Ti2Mn (Cmcm) / r2SCAN meta-GGA / maximum sphere-projected spin moment 0.74 μB
KLaSiSe4 (P21, no. 4) / r2SCAN+rVV10 / volume per atom 29 Å^3/atom
MnZrF6·5H2O (C2, no. 5) / r2SCAN+U+rVV10 / crystal density 2.74 g cm⁻³
Fe9Rh3B4 (Pm) / r2SCAN meta-GGA / density of states at the Fermi level 0.50 per eV per atom
Y4SbPTe2 (P2/m, no. 10) / r2SCAN+rVV10 / elastic modulus c46 21.3 GPa
cuprite-type Ag2O / r2SCAN meta-GGA / electron effective mass m* 0.53 m_0 [lab value: electron mass 0.7 m_e]
BaCuGa2Si (Imm2, no. 44) / r2SCAN meta-GGA / heat of formation -0.3 eV/atom
Y4Te3 (I-43d) / HSE06 hybrid DFT / calculated bandgap 0.0 eV
HfSnF6 (C2/m, no. 12) / r2SCAN meta-GGA / energy above the convex hull 75 meV/atom / cohesive energy of the solid 5.24 eV/atom / crystal density 4.16 g cm⁻³ / SOC-corrected formation energy -3.369 eV/atom
Ba6AuBi2I3 (C2/m) / r2SCAN+rVV10 / energy above the convex hull 29 meV/atom / cohesive energy of the solid 3.65 eV/atom / crystal density 5.67 g cm⁻³ / SOC-corrected formation energy -1.418 eV/atom
Li3GaAl2O6 (C2/m, no. 12) / r2SCAN meta-GGA / main component V_zz of the EFG tensor at Ga 2.21 ×10²¹ V/m² / asymmetry parameter of the electric field gradient at Ga 0.10 / unsigned quadrupole coupling constant (QCC) of Ga 9.13 MHz / maximum gallium nuclear quadrupole resonance (NQR) frequency 4.57 MHz / main component V_zz of the EFG tensor at Al 0.50 ×10²¹ V/m² / asymmetry parameter of the electric field gradient at Al 0.07
Sr2MgPd4Sb3 (P-4m2, no. 115) / r2SCAN meta-GGA / density of states at the Fermi level with spin-orbit coupling 0.42 per eV per atom
V2ICl5 (P1, no. 1) / HSE06 hybrid DFT / largest sphere-integrated V moment magnitude 1.72 μB
CsRbPdBr4 (Pmmm) / r2SCAN+rVV10 / volume per atom 38 Å^3/atom
CoNi3Pd4 (C2/m) / r2SCAN meta-GGA / heat of formation 0.0 eV/atom
Rb5PtO2Se (P4/mmm, no. 123) / r2SCAN+rVV10 / volume per atom 31 Å^3/atom
Zr4NbPd3 (P4/mmm, no. 123) / r2SCAN meta-GGA / density of states at the Fermi level 0.92 per eV per atom
SrZnAsH (P3m1) / r2SCAN shifted to the HSE06 gap / n(0) 2.87 / electronic dielectric constant 8.23 / refractive index at 589 nm 3.27 / optical birefringence (λ → ∞) 0.281 / optical anisotropy Δn (589 nm) 0.439 / direct absorption edge (α = 1 μm⁻¹) 2.32 eV
SrAl2Si2O8 (P21/c) / r2SCAN meta-GGA / 3p-projected electron count per Al site in the occupied bands 0.7 / Al 3p-band center vs. VBM (occupied states) -3.38 eV / 3p-projected electron count per Si site in the occupied bands 0.9 / Si 3p-band center vs. VBM (occupied states) -3.86 eV / 2p-projected electron count per O site in the occupied bands 5.2 / O 2p-band center vs. VBM (occupied states) -2.28 eV
CsBe2TiF8 (P-1, no. 2) / r2SCAN+U shifted to the HSE06 gap / direct absorption edge (α = 1 μm⁻¹) 6.92 eV / calculated blueshift of the absorption onset from the bandgap 3.48 eV / direct absorption edge (α = 10 μm⁻¹) 8.12 eV / α_direct at λ = 589 nm 0.00 per μm / ideal solar cell efficiency for a 0.5 μm thick absorber with direct absorption only 0.0 %
Cs2CdGe (Cmcm, no. 63) / r2SCAN meta-GGA / heat of formation -0.2 eV/atom
ScMoC2 (R-3m) / r2SCAN meta-GGA / density of states at the Fermi level 0.43 per eV per atom
HfTi3Bi2As2 (P3m1, no. 156) / r2SCAN meta-GGA / unscreened free-carrier plasma energy ħω_p 2.10 eV / lowest principal unscreened plasma frequency 1.91 eV / energy of the lowest plasmon mode 18.02 eV / fraction of incident sunlight absorbed by an opaque specimen 47 % / luminous transmittance of a 10 nm thick film 24 % / hyperbolic bandwidth 0.00 eV
Fr2NpS4 (I4/mmm) / r2SCAN+rVV10 / electron mass m* in the basal (ab) plane 2.9 m_0
MgCo2V2O8 (Pm, no. 6) / r2SCAN+U shifted to the HSE06 gap / n(0) 2.10 / electronic dielectric constant 4.41 / refractive index at 589 nm 2.18 / optical birefringence (λ → ∞) 0.071 / optical anisotropy Δn (589 nm) 0.085 / Abbe value 19
CeCu4Al8 (I4/mmm, no. 139) / r2SCAN meta-GGA / ρλ along the worst axis 21.5 ×10⁻¹⁶ Ω m²
GaAl14Ge (Amm2, no. 38) / r2SCAN meta-GGA / 4s-projected electron count per Ga site in the occupied bands 1.2 / gallium 4s band centre (filled states only, Fermi level at zero) -5.70 eV / 4p-projected electron count per Ga site in the occupied bands 2.1 / gallium 4p band centre (filled states only, Fermi level at zero) -4.55 eV / 3p-projected electron count per Al site in the occupied bands 2.0 / aluminum 3p band centre (filled states only, Fermi level at zero) -4.62 eV
La2Ni3ZnP4 (P-4m2, no. 115) / r2SCAN meta-GGA / density of states at the Fermi level 0.33 per eV per atom
cubic K2TeCl6 / r2SCAN+rVV10 / m*_DOS (electrons) 1.4 m_0 / N_c at 300 K 4.1e+19 cm^-3 / energy difference between the first and second conduction bands 0.98 eV / m_h* 1.8 m_0 / hole density-of-states effective mass 8.6 m_0 / effective DOS N_v (T = 300 K) 6.3e+20 cm^-3
C2H12ClNNa2O8P2 (P21/m, no. 11) / r2SCAN+rVV10 / mean net atomic charge of Cl from Bader analysis -0.82 e
RhAu5Zn8 (I-4) / r2SCAN meta-GGA / rhodium 4d density of states at the Fermi energy per eV per rhodium atom 0.51 / gold 5d density of states at the Fermi energy per eV per gold atom 0.052 / zinc 3d density of states at the Fermi energy per eV per zinc atom 0.008
Zr2RhB6 (Pbam, no. 55) / r2SCAN meta-GGA / unscreened free-carrier plasma energy ħω_p 2.45 eV / lowest principal unscreened plasma frequency 2.13 eV / energy of the lowest plasmon mode 20.70 eV / fraction of incident sunlight absorbed by an opaque specimen 45 % / luminous transmittance of a 10 nm thick film 27 % / hyperbolic bandwidth 0.00 eV